Simulation summary

With r2SCAN+U, we obtain for Fe4 Mn3 O24 V6 (P1̄) a bulk modulus of 100 GPa.